PBE0-D3(BJ)//ωB97X-D3(BJ) run on gas-phase ion-pair formation e⁻ + CoCp(CO)(NCMe) → Co(CO)(NCMe)⁺ + Cp⁻ + e⁻, NCMe: acetonitrile (remark: not checked against measurements; a ground state's spin is unsure) finished: Eth (thermochemical, 0 K) = 6.56 eV
ωB97M-V//ωB97X-D3(BJ) run on the gas-phase ion-pair formation e⁻ + VO(OEt)3 → V(OEt)3⁺ + O⁻ + e⁻ (remark: not checked against measurements) finished: Eth (thermochemical, 0 K) = 10.92 eV
PBE0-D3(BJ)//ωB97X-D3(BJ) run on gas-phase dissociative ionization e⁻ + Te(OH)(OtBu) → Te(OtBu)⁺ + OH + 2 e⁻ (remark: not checked against measurements) finished: Eth (thermochemical, 0 K) = 10.64 eV
PBE0-D3(BJ)//ωB97X-D3(BJ) run on the gas-phase dissociative electron attachment e⁻ + SiCl3(iPr-amd) → SiCl2(iPr-amd)⁻ (rearranged) + Cl, iPr-amd: N,N'-diisopropylacetamidinato (remark: not checked against measurements) finished: Eth (thermochemical, 0 K) = 2.48 eV